Computed values

With r2SCAN, we obtain for Zn$_{2}$CaPCl$_{3}$ (space group Pm, no. 6) an enthalpy of formation of -1.38 eV/atom.